Simulation summary

YAlO$_{3}$(110) [Pnma] on Co(10$\bar{1}$1) [P6$_{3}$/mmc]
functional: r2SCAN+rVV10
remark: this method missed its lab check
static permittivity of the film's bulk crystal along the normal: 16.0
electronic permittivity of the film's bulk crystal along the normal: 3.86

YAlO$_{3}$(001) [Pnma] on IrO$_{2}$(100) [P4$_{2}$/mnm]
functional: r2SCAN+rVV10
remark: this method missed its lab check
static permittivity of the film's bulk crystal along the normal: 17.1
electronic permittivity of the film's bulk crystal along the normal: 3.94

LaOBr(001) [P4/nmm] on TiAl(110) [P4/mmm]
functional: r2SCAN+rVV10
remark: this method missed its lab check
static permittivity of the film's bulk crystal along the normal: 11.1
electronic permittivity of the film's bulk crystal along the normal: 4.27

R-3c LaAlO3(10-14), distorted by relaxation, on Fm-3m NiSi2(110)
functional: r2SCAN+rVV10
remark: this method missed its lab check
static permittivity of the film's bulk crystal along the normal: 26.4
electronic permittivity of the film's bulk crystal along the normal: 4.42